Formula & Space group & Functional & Mixing enthalpy with respect to R$\bar{3}$m CsHF$_2$ and R$\bar{3}$m TlHF$_2$ [meV atom⁻¹] \\
\hline
Cs2TlH3F6 & C2/m & r²SCAN & -0.142 \\